Computed values

Task: estimate the HSE06+D3 result for C7H9N (Fdd2) (at 0.5 GPa).
Answer: calculated band-gap energy 5.31 eV